Calculated properties

PBEsol predicts that a (11-20) slab of Zr2Nb2C3 (R-3m, #166) (6.4 Å film) has an average DOS within approximately ±0.2 eV of the Fermi level of 0.717 states/eV per atom.
vdW-DF2 predicts that the point defect P(N) (site 4 of 4) in Ta3Nb5C4N4 (Cm, #8) (1 in 12) (remark: doubtful: it includes the strain energy of another functional's geometry) has a substitution energy E_sub of 2.5 eV.